Computed values

## α-NbO2 in I41/a, interstitial Be
r2SCAN meta-GGA results
remark: may include the filling of a band
binding energy of an extra beryllium atom to the host lattice: 0.56 eV

## La2NiGa in P21/m, interstitial beryllium
r2SCAN meta-GGA results
remark: with one Ni atom pushed out of its site, with the framework broken
binding energy of an extra beryllium atom to the host lattice: -0.66 eV

## ordered Hg0.5Cd0.5Te in R3m, interstitial beryllium
r²SCAN+rVV10 results
remark: with the framework broken
binding energy of an extra beryllium atom to the host lattice: -0.99 eV

## HfMoC2 in R3m, interstitial beryllium
r2SCAN meta-GGA results
binding energy of an extra beryllium atom to the host lattice: -1.35 eV
volume change on inserting one Be atom: 5.2 Å^3
difference in total cell magnetic moment (with minus without one interstitial Be atom): 0.00 Bohr magnetons

## Ni7PtSi8 in P-1, interstitial beryllium
r2SCAN meta-GGA results
remark: sensitive to the k-mesh
binding energy of an extra beryllium atom to the host lattice: -0.94 eV

## TiVC in I-42d, interstitial beryllium
r2SCAN meta-GGA results
binding energy of an extra beryllium atom to the host lattice: -1.08 eV
volume change on inserting one Be atom: 4.6 Å^3
difference in total cell magnetic moment (with minus without one interstitial Be atom): 0.00 Bohr magnetons

## L12 Cu3Al in Pm-3m, interstitial Be
r2SCAN meta-GGA results
remark: sensitive to the k-mesh
binding energy of an extra beryllium atom to the host lattice: -1.76 eV

## Sc3RhO in Cmcm, interstitial beryllium
r2SCAN meta-GGA results
binding energy of an extra beryllium atom to the host lattice: -1.00 eV
volume change on inserting one Be atom: 11.4 Å^3
difference in total cell magnetic moment (with minus without one interstitial Be atom): 0.00 Bohr magnetons

## Ti3N2 in R-3c, interstitial Be
r2SCAN meta-GGA results
binding energy of an extra beryllium atom to the host lattice: -1.70 eV
volume change on inserting one Be atom: 6.4 Å^3
difference in total cell magnetic moment (with minus without one interstitial Be atom): 0.00 Bohr magnetons

## CsCl-type MnNi, interstitial beryllium
r2SCAN meta-GGA results
binding energy of an extra beryllium atom to the host lattice: -2.92 eV
volume change on inserting one Be atom: 11.3 Å^3
difference in total cell magnetic moment (with minus without one interstitial Be atom): -4.2 Bohr magnetons

## Y3IrO in Cmcm, interstitial Be
r2SCAN meta-GGA results
binding energy of an extra beryllium atom to the host lattice: -1.10 eV
volume change on inserting one Be atom: 13.8 Å^3
difference in total cell magnetic moment (with minus without one interstitial Be atom): 0.00 Bohr magnetons

## NbIrGe in Pnma, interstitial beryllium
r2SCAN meta-GGA results
binding energy of an extra beryllium atom to the host lattice: -1.79 eV
volume change on inserting one Be atom: 9.1 Å^3
difference in total cell magnetic moment (with minus without one interstitial Be atom): 0.00 Bohr magnetons

## ordered Zr0.75Ti0.25N in R-3m, interstitial beryllium
r2SCAN meta-GGA results
binding energy of an extra beryllium atom to the host lattice: -2.99 eV
volume change on inserting one Be atom: 8.7 Å^3
difference in total cell magnetic moment (with minus without one interstitial Be atom): 0.00 Bohr magnetons

## Mn2FeGe3 in Cmmm, interstitial Be
r2SCAN meta-GGA results
remark: with one Mn atom pushed out of its site, with the framework broken
binding energy of an extra beryllium atom to the host lattice: -0.65 eV

## Pd7In in I4/mmm, interstitial Be
revTPSS results
binding energy of an extra beryllium atom to the host lattice: 0.40 eV
volume change on inserting one Be atom: 10.7 Å^3
difference in total cell magnetic moment (with minus without one interstitial Be atom): 0.00 Bohr magnetons